Calculated properties

compound	space group	case	functional	remark	result
Ti2AlN	P63/mmc	La_{Ti} defect	DFT-r2SCAN	-	magnetic moment of La 0.06 μB; relaxation volume 17.6 Å³; shortest La-N distance 2.52 Å; shortest La-Al distance 2.93 Å; shortest La-Ti distance 3.11 Å
GaP	-	V_{P}-Mg_{Ga} pair, charge -1, spin 1/2, about Cs symmetry, nucleus: Ga with 3 P at 2.38 to 2.46 Å, 3.62 Å from the atom with the most spin, mean of 2 alike	PBEsol on HSE06 geometries	the isotropic part lacks core polarization	isotropic ⁶⁹Ga hyperfine coupling a 325 MHz; axial ⁶⁹Ga hyperfine coupling b (A∥ = a + 2b) 8.89 MHz
interstitial N near the interface of amorphous SiO2 on amorphous InGaZnO4	-	1.8 Å into the amorphous InGaZnO4 from interface 2, bonded to 1 Ga + 2 O at charge +3, bonded to 1 In + 1 O + 1 Si + 1 Zn at charge -1	TASK	one site in one model; the glass itself may hold the carrier; not converged with the cell's size; the same calculation in HSE06 missed its lab check	transition level above valence band of amorphous InGaZnO4 (+3/+2) 0.52 eV; transition level above valence band of amorphous InGaZnO4 (+2/+1) 0.06 eV
H interstitial in amorphous In-Ga-Sn-Zn-O with atomic ratio In:Ga:Sn:Zn = 2:1:1:2	-	145-atom model no. 3	HSE06 + transition-state theory with r2SCAN prefactors	a learned potential made the glass; the activation energy is too high, to judge by measurements on In-Ga-Zn oxides	log10 of the defect's diffusivity in cm²/s (charge +1, at 100 °C) -14.8; log10 of the defect's diffusivity in cm²/s (charge +1, at 200 °C) -12.0; log10 of the defect's diffusivity in cm²/s (charge +1, at 300 °C) -10.2; log10 of the defect's diffusivity in cm²/s (charge +1, at 400 °C) -8.9